Computed values

At the DFT-PBEsol level, the (101) facet of Fe3GaAl2 (space group P4/mmm, #123) (10.8 Å thick layer) shows a work function φ of 4.16 eV. According to DFT-PBEsol, a (001) film of Ta2Rh2In (~8 Å thick, indexed on the ordered crystal's axes) has a work function φ of 4.55 eV. According to DFT-HSE06, the (100) facet of Ni2GaGe2 (space group Pmmn, #59) (4.0 Å thick layer) (remark: doubtful) has a work function φ of 4.61 eV. At the DFT (LDA) level, the (101) surface of RhSn2 (space group I4/mcm) (4.2 Å film) shows a work function φ of 4.56 eV. At the DFT-HSE06 level, the (101) surface of Ca5Ag4Zn (space group P4/mmm) (14.3 Å film) shows a work function φ of 3.20 eV. According to DFT-r2SCAN, a (001) film of Co3PtNi2 (approx. thickness 10 Å, Cu instead of the outermost Co) has a work function φ of 4.70 eV. At the DFT-HSE06 level, the (001) facet of PdAu3Sn6 (space group P2_1/c, #14) (19.2 Å thick layer) (remark: doubtful: the cells may differ in a second way, such as a distortion that only some of them made, so their differences needn't come from the stated change) shows a work function φ of 4.14 eV. At the SG4 level, the (010) surface of Sc3RhGaAl2Sn2 (space group Amm2) (12.0 Å film) shows a work function φ of 3.63 eV. According to DFT-PBEsol, the (110) facet of Fe5Co4 (space group I4/mmm, #139) (11.9 Å thick layer) has a work function φ of 4.97 eV. At the DFT-HSE06 level, the (10-10) facet of C14 Mg2Lu (10.2 Å thick layer) shows a work function φ of 3.49 eV. At the DFT-PBEsol level, the (110) facet of PdAuIn2 (space group P4/mmm, #123) (7.0 Å thick layer) shows a work function φ of 4.54 eV. According to DFT-r2SCAN, the (11-20) facet of MoRuIrO6 (space group P3m1, #156) (6.9 Å thick layer) (remark: doubtful) has a work function φ of 4.92 eV. According to DFT-r2SCAN, the (110) surface of Ni4Zn (space group I4/m) (11.7 Å film) (remark: doubtful) has a work function φ of 4.37 eV. According to mBEEF, the (110) facet of Ra2SrPtO6 (space group Fm-3m, #225) (6.1 Å thick layer) has a work function φ of 4.18 eV. At the DFT (LDA) level, the (10-10) facet of Ti3Mo3Ge2Si (space group P-62m, #189) (18.1 Å thick layer) shows a work function φ of 4.45 eV. At the DFT-PBEsol level, the (101) facet of Ir2Rh (space group P4/mmm, #123) (10.5 Å thick layer) shows a work function φ of 4.97 eV. At the HSE12 level, the (010) facet of ordered Ta0.5Nb0.5Mo (space group Cmm2, #35) (6.9 Å thick layer) shows a work function φ of 4.86 eV. According to DFT-r2SCAN, the (110) facet of Ba4PtAg2 (space group C2/m, #12) (9.0 Å thick layer) has a work function φ of 2.36 eV. At the BEEF-vdW level, the (0001) facet of Fe (space group R-3m, #166) (19.3 Å thick layer) shows a work function φ of 5.33 eV. Experimentally, Fe (Im-3m) has a work function of 4.4 eV (photoelectric). At the DFT-HSE06 level, a (110) film of Sc2ZnGa (about 9 Å thick, with Al for the outermost Ga) shows a work function φ of 3.91 eV. According to TASK, a sheet of CoTe (space group P4/nmm, #129) (4L) has a work function φ of 3.90 eV. At the DFT-HSE06 level, the (100) facet of Fe2Co2Ni (space group I4mm, #107) (7.4 Å thick layer) (remark: doubtful: the run may have ended in a false, metastable or unconverged electronic or spin state) shows a work function φ of 4.15 eV. At the BEEF-vdW level, a (010) film of Y3Si (about 14 Å thick, with La for the outermost Y) shows a work function φ of 2.79 eV. At the SCAN+rVV10 level, the (110) facet of MgScZrIr (space group F-43m, #216) (9.4 Å thick layer) shows a work function φ of 4.02 eV.